Calculated properties

According to rev-vdW-DF2, 4-layer GaS in the AbbA-BccB-AbbA-BaaB stacking order (stacking order: bottom → top, anions: uppercase) (remark: not checked against measurements) has an energy of the valence band top measured from the vacuum level above of -5.917 eV and a conduction band minimum relative to the top vacuum level of -4.167 eV.

According to BEEF-vdW on rescaled rev-vdW-DF2 geometries, H substituting for one Ir atom at a depth of 0.6 Å in Si-terminated IrSi(011) (axis setting b < a < c, H sits beside the vacancy centre, formation of the vacancy included) (remark: the same calculation in rev-vdW-DF2 missed its lab check on pure metals; metastable, as the impurity lies lower away from the site) has a H-for-Ir substitution energy vs. ½ H$_2$(g) and bulk Ir of 1.99 eV and a segregation energy E$_{seg}$ with respect to the same type of site at a depth of 3.5 Å (negative if this site is favoured) of 0.10 eV.

According to r2SCAN+rVV10, a C atom (bonded to 3 H and C) of intact adsorbed EtOH on bare amorphous HfO$_2$ substrate (adsorbed at an areal density of 0.84/nm²) (remark: one small patch, and a learned potential made the glass; at best metastable, as a reacted form is lower) has a distance from C to its nearest bonded H neighbour of 1.09 angstrom, a maximum C–H bond length of 1.10 angstrom, a bond length d(C-C) of 1.51 angstrom and a height above the topmost non-hydrogen atom of the adsorbate-free surface of 0.9 angstrom.

At the LAK on r2SCAN geometries level, an O atom (bonded to 2 In, 1 Ga and 1 Zn; 2.83 Å from the defect) at interstitial H (charge -1; as a hydroxyl; nearest metals Ga at 2.3 Å, In at 2.6 Å, In at 2.8 Å, In at 2.8 Å and Ga at 3.0 Å) in amorphous InGaZnO_x (In/Ga/Zn molar ratio 3/1/2) (remark: such values missed their lab check; a learned potential made the glass; it may ionize in a larger cell; metals trap two of the electrons, and in HSE06 such forms are almost never as stable as charge +1) shows a ¹⁷O quadrupolar coupling constant C_Q of 2.73 MHz.

At the DFT (r2SCAN) level, Rh on Zr's site in monoclinic ZrO2 in P21/c (remark: the spin is unsure) shows a N$_{unpaired}$ (q = -5) of 0.0.

According to r2SCAN+rVV10, the band of the O-H stretch of hydrogen-bonded OH bonded to Ga and In (one mode per cell) at the reacting site before the step O-SiH2(NHtBu)* + H2O → O-SiH2(OH)* + tBuNH2 (earlier: SiH2(NHtBu)2 binds at O-H and loses NHtBu as tBuNH2) on a-InGaZnO$_4$ terminated by OH at an areal density of 6.9 nm⁻² (in-plane cell area of 1.2 nm²) (remark: such values missed their lab check in r2SCAN+rVV10; one small patch, and a learned potential made the glass; rough for a hydrogen-bonded group) has an anharmonicity-corrected wavenumber (Morse model) of 2923 cm⁻¹.

According to RPBE on r2SCAN geometries, a Pd interstitial (Pd$_\text{i}$) in dinickel silicide (Ni$_2$Si) in Pnma (remark: not checked against measurements; it pushes an atom of Ni off its site) has a solution energy of Pd relative to bulk Pd of 2.68 eV.

According to r2SCAN+rVV10, CoCp(CO)2 adsorbed on hydroxylated bixbyite In2O3(111), with 3.4 bridging OH per nm² (coverage 0.56 × 10¹⁴ cm⁻², molecular state) (remark: a bond of the surface opens) has an adsorbate charge state from Bader charge analysis (net charge, electron gain negative) of -0.01 e and a vacuum level shift upon adsorption of -0.04 eV.

According to transition-state theory on HSE06-D3(BJ)//r2SCAN+rVV10 with a CCSD(T) cluster correction, the reaction O-GaMe2* + MeNH2 → O-GaMe(NHMe)* + CH4 (co-reactant's ligand exchange; following O-H* + GaMe3 → O-GaMe2* + CH4; the grafted Ga is bonded to one O and one OH of the surface) on α-cristobalite SiO2(101) with 4.9 single silanols per nm² (1.63 nm² cell) (remark: r2SCAN+rVV10 missed its lab check on barriers) has a log10(k/s⁻¹) from the adsorbed state at 100 °C of -7.0, a log10(k/s⁻¹) from the adsorbed state at 200 °C of -3.0, a log10(k/s⁻¹) from the adsorbed state at 300 °C of -0.3 and a log10(k/s⁻¹) from the adsorbed state at 400 °C of 1.5.

At the hybrid DFT (HSE06) level, a F substitutional on O adjacent to a F substitutional on O (F$_\text{O}$–F$_\text{O}$) in alpha-alumina in R$\bar{3}$c (charge +1, spin 1/2, about C2 symmetry, nucleus: O with 4 Al at 1.85 to 2.00 Å, 3.64 Å from the atom with the most spin) (remark: this charge is never the stable one) shows a N$_p$↑ − N$_p$↓ in the atom's PAW sphere of 0.004 electrons.

According to harmonic transition-state theory on optB88-vdW//rev-vdW-DF2, the reaction Al(C2H5)3* → Al(C2H5)2* + C2H5* on Al/Rh-terminated RhAl(110) precovered with 4.0 C2H5 per nm² (1.01 nm² cell) (remark: the same calculation in rev-vdW-DF2 missed its lab check on clean surfaces' barriers; it may split as it lands; the barrier may be too high, as the path starts above the reactants' lowest state; the layer rearranges into a higher form than its reference, and a lower one may exist; the saddle is mainly another motion than the bond's breaking; may be too fast, as any rise to the separated fragments isn't counted) has a base-10 logarithm of the forward reaction rate constant in s⁻¹ at 200 °C of 4.0, a base-10 logarithm of the forward reaction rate constant in s⁻¹ at 300 °C of 5.4 and a base-10 logarithm of the forward reaction rate constant in s⁻¹ at 400 °C of 6.5.

At the hybrid DFT (HSE06) level, an Ag substitutional on Ta (Ag$_\text{Ta}$) in LiNbO3-type lithium tantalate shows a nearest-neighbor Ag-O distance (charge state -1) of 1.98 angstrom, an off-center displacement of Ag (charge state -1) of 0.08 angstrom, a nearest-neighbor Ag-O distance (charge state -2) of 2.09 angstrom, an off-center displacement of Ag (charge state -2) of 0.05 angstrom, a nearest-neighbor Ag-O distance (charge state -3) of 2.09 angstrom and an off-center displacement of Ag (charge state -3) of 0.01 angstrom.

According to DFT (r2SCAN), heavily arsenic-doped GaN (P63mc, 6.25% of the nitrogen replaced, 2.7×10²¹ dopant atoms/cm³) (periodically repeated neutral dopants, lattice constants fixed at the undoped r2SCAN values, no SOC) (remark: not checked against measurements; the valence band edge is ill-defined) has a calculated mean position of the second-lowest impurity band in the band gap with respect to the valence band top of 0.66 eV, a calculated minimum energy of the second-lowest defect band within the gap, measured from the valence-band edge of -0.03 eV, a calculated top of the next-to-lowest impurity band within the gap, referenced to the VBM of 1.18 eV, a filling fraction of the second-lowest in-gap impurity band of 100 %, a fraction of the second-lowest impurity band in the gap localized on As of 30 % and an As-neighbor share of the second-lowest in-gap impurity band of 25 %.

At the G0W0@ωB97X-D3(BJ)//ωB97X-D3(BJ) level, gaseous AlMe(NEt2) (name: (diethylamido)(methyl)aluminium) (remark: not checked against measurements) shows a binding energy of occupied level 13 counted down from the HOMO, degenerate levels counted once of 14.5 eV, a binding energy of occupied level 14 counted down from the HOMO, degenerate levels counted once of 15.9 eV, a binding energy of occupied level 15 counted down from the HOMO, degenerate levels counted once of 16.5 eV, a binding energy of occupied level 16 counted down from the HOMO, degenerate levels counted once of 18.7 eV, a binding energy of occupied level 17 counted down from the HOMO, degenerate levels counted once of 20.8 eV and a binding energy of occupied level 18 counted down from the HOMO, degenerate levels counted once of 21.8 eV.

At the r2SCAN with semicore states level, a Zn atom (bonded to 4 O at 1.91 to 2.04 Å) in amorphous InGaZnO_x (In/Ga/Zn molar ratio 2/1/1) (defect-free quenched configuration #8) (remark: such values missed their lab check; a learned potential made the glass) shows a ⁶⁷Zn NQCC (C_Q) of 14.1 MHz.

According to ωB97X-D3(BJ), the transition state of the gas-phase oxygen transfer WCp2 + N2O → WOCp2 + N2 (singlet reaction channel) (remark: spin-contaminated) has a length of the breaking N–O bond of 1.19 angstrom, a Mayer bond order of the scissile nitrogen–oxygen bond of 1.54, a forming W–O bond length of 2.76 angstrom and a Mayer bond order of the incipient W···O bond of 0.09.

At the r2SCAN+rVV10 level, the reaction Ge-Se + HF → Ge-F + H-Se of one molecule with one Ge-Se bond in amorphous GeSe2 (lowest found in a search over such bonds) (remark: barely checked against measurements; a learned potential made the glass; probably about 0.2 eV too low, to judge by coupled cluster on molecules) shows an E(TS) − E(free molecule) − E(empty glass) of 0.35 eV.

At the PBEsol on HSE06 geometries level, a Ti substitutional on Al adjacent to a Zr substitutional on Al (Ti$_\text{Al}$–Zr$_\text{Al}$) in wurtzite aluminum nitride in P6$_3$mc (charge 0, spin 1, about Cs symmetry, nucleus: Al with 4 N at 1.88 to 1.91 Å, 3.02 Å from the atom with the most spin, mean of 2 alike) (remark: the ground state is unsure) shows an e²qQ/h of ²⁷Al of -1.96 MHz and a site spin magnetisation (Voronoi-cell integration) of 0.004 electrons.

At the ωB97M-V//r2SCAN+rVV10 level, the etch reaction MgCl2(s) + PF3(g) → MgCl2(PF3)(g) of bulk MgCl$_2$ crystal in R-3m (remark: only r2SCAN+rVV10 has a lab check's verdict) shows an energy change of the overall reaction per etched atom of 2.46 eV.

According to RPBE//rev-vdW-DF2, adsorbed SiH$_3$Cl on the Si-terminated (111) surface of C54-phase TiSi$_2$ at a C$_6$H$_6$ precoverage of 1.7 nm⁻² (in-plane cell area 1.82 nm²) (remark: the same calculation in rev-vdW-DF2 missed its lab check on clean surfaces; a pose with a barely broken bond is lower; an adsorbed state may be short-lived) has an adsorbate binding energy (negative = attractive) of 0.27 eV.

At the hybrid DFT (HSE06) level, O on C's site next to a vacancy of C in 4H-SiC in P63mc (on the hexagonal site of C and the quasi-cubic site of C, net spin 1 μB at charge +1 and 0 μB at charge 0) (remark: such barriers missed their lab check, and real ones can be far lower) shows an E$_b$,n (classical, CC diagram, q = +1 before capture) of 0.46 eV, a Marcus barrier for electron capture in charge state +1 of 0.45 eV and a Marcus barrier height for hole trapping at the defect with charge 0 of 0.71 eV.

According to PBE0-D3(BJ) on r2SCAN+rVV10 geometries, the reaction Nb-O + H2S → Nb-SH + H-O of one molecule with one Nb-O bond in Nb$_2$O$_5$ (amorphous) (single typical site: bond length 1.94 Å, Nb under attack with 7 O neighbors, departing O with 2 Nb neighbors and a bond angle of 166°) (remark: a learned potential made the glass) has a calculated HOMO–LUMO gap at Γ of the initial molecule-free cell of 4.86 eV and a calculated Γ-point electronic gap of the cell in the initial state (molecule in place, not yet reacted) of 4.26 eV.

At the HSE06 ΔSCF level, a Si atom (bonded to 2 Si at 2.36 Å and 1 Ge at 2.47 Å; 2.1 Å from the defect's centre; 0.7 Å into the Si from the interface) at a Ge vacancy (charge -1; spin moment 1 μB; 0.7 Å into the Si0.5Ge0.5 from the interface) in a stack of coherent Si$_{0.5}$Ge$_{0.5}$/Si(001) heterostructure with Si$_{0.5}$Ge$_{0.5}$ strained to the substrate (remark: atoms' shifts narrowly missed their lab check; one small model of the interface; the mean of any spin-split line; includes a wider rearrangement of the stack; atoms move off their sites; the frozen core made Si's shifts 12% too large in test molecules) shows a ΔE$_B$(Si 2p) relative to the same atom in the defect-free system of -0.91 eV.

At the B3LYP-D4/C-PCM level, the aqueous oxidation of the Si-H bond of Si(OSiH3)2(SiH3)-H (a cluster model of silicon's native oxide) by peracetic acid with HF (stepwise oxidation by 1 molar preassociated etchant with 3 added explicit waters) (remark: this method missed its lab check) shows a Gibbs free energy increase at 25 °C between the two points that define the ωB97M-V barrier of 88.1 kJ/mol.

According to DFT (r2SCAN), InAs in F-43m (under a constant hydrostatic pressure of 4 GPa, in tension along [111], other stresses relaxed, stress and strain counted from the hydrostatic state) has a transverse strain ε_[1$\bar{1}$0] under an applied tensile strain of 15% of -3.0 %, a transverse strain ε_[1$\bar{1}$0] under an applied tensile strain of 17.5% of -3.3 %, a transverse strain ε_[1$\bar{1}$0] under an applied tensile strain of 20% of -3.4 %, a transverse strain ε_[1$\bar{1}$0] under an applied tensile strain of 21.4% of -3.4 %, a transverse strain ε_[1$\bar{1}$0] under an applied tensile strain of 22.5% of -3.4 % and a transverse strain ε_[1$\bar{1}$0] under an applied tensile strain of 23.8% of -3.4 %.

At the r2SCAN+rVV10 level, ZrO$_2$ in the monoclinic P21/c structure, La content 6.25% of cation sites, oxygen-vacancy content 1.56% compensating and 3.12% uncompensated, per oxygen site (0 GPa, Zr$_{30}$La$_2$O$_{61}$ quasirandom supercell, single configuration) (remark: not checked against measurements) shows an E − E_Pca2_1 of -7.5 meV per formula unit.

According to optB88-vdW on rev-vdW-DF2 geometries, an ordered monolayer of the thiol C12H10S (R-SH → RS* + ½ H2, R = biphenyl-4-yl) on pristine (111) facet of Ni (areal density 3.21 nm⁻², 1-molecule supercell) (remark: not checked against measurements; noisy by about 0.05 eV) has a work function of the bare surface of 5.39 eV.

According to harmonic transition-state theory on optB88-vdW//rev-vdW-DF2, the reaction MoOCl3* → MoOCl2* + Cl* on Mo(110) precovered with 10.7 O per nm² (1.12 nm² cell) (remark: the same calculation in rev-vdW-DF2 missed its lab check on clean surfaces' barriers; the layer rearranges into a higher form than its reference, and a lower one may exist; an adsorbed state may be short-lived; it may split as it lands; a ligand has nearly left the adsorbed molecule; the layer has a lower arrangement that the search missed; may be too fast, as any rise to the separated fragments isn't counted) has a base-10 logarithm of the forward reaction rate constant in s⁻¹ at 200 °C of 9.3, a base-10 logarithm of the forward reaction rate constant in s⁻¹ at 300 °C of 10.0 and a base-10 logarithm of the forward reaction rate constant in s⁻¹ at 400 °C of 10.4.

At the HSE06-D3(BJ)//r2SCAN+rVV10 level, the reaction Zr* + 4 F* + 4 Ga(NMe2)3(g) → Zr vacancy + Zr(NMe2)4(g) + 4 GaF(NMe2)2(g) at a top Zr atom (originally bonded to 6 F) on a-ZrF$_4$ (surface area of 1.39 nm² per cell) (remark: r2SCAN+rVV10 missed its lab check on which materials etch; one site of one small amorphous model) shows an energy change of the overall reaction per etched atom of 4.63 eV.

At the HSE06 ΔSCF level, a Si atom (bonded to 4 Si at 2.34 to 2.62 Å; 0.6 Å from the defect's centre; 4.2 Å into the Si from the interface) at a Si vacancy (charge 0; 4.6 Å into the Si from the interface) in a stack of HfO$_2$/Si(001) stack (remark: atoms' shifts narrowly missed their lab check; one small model of the interface; atoms move off their sites; the defect has rebonded away from its first site; the frozen core made Si's shifts 12% too large in test molecules) shows a BE(Si 2p) − mean BE(Si 2p inside defect-free Si) of 0.43 eV.

At the G0W0@ωB97X-D3(BJ)//ωB97X-D3(BJ) level, gaseous ZnCp2 (name: bis(cyclopentadienyl)zinc) (remark: not checked against measurements) shows a binding energy of occupied level 20 counted down from the HOMO, degenerate levels counted once of 26.1 eV and a binding energy of occupied level 21 counted down from the HOMO, degenerate levels counted once of 27.1 eV.

According to optB88-vdW//rev-vdW-DF2, the reaction CHCHCHCHCHCH* → CHCHCHCCHCH* + H* on Rh(100) (remark: not checked against measurements) has a ΔE$_{rxn}$ (species adsorbed separately) of 0.03 eV.